crystal, symmetry, system, method, result
Fe2Co2Ge, -, "(0001)-oriented slab, ≈12-Å-thick layer with the outermost Fe substituted by Mn, indices in the ordered crystal's lattice basis", PBEsol+DMFT, largest long-lived d-shell local moment in the paramagnetic state 3.775 Bohr magnetons; maximum short-time (τ = 0) d-shell moment 3.878 Bohr magnetons
Ca3Pt4Ga4, "I-42m, no. 121", "point defect Hg_Ga, 1 in every 12 substituted", r²SCAN, a-axis length 7.735 Å; lattice parameter c 7.738 Å; average bond length at the dopant site (4 nearest neighbors) 2.752 Å; relative change in mean atomic volume 1.359 %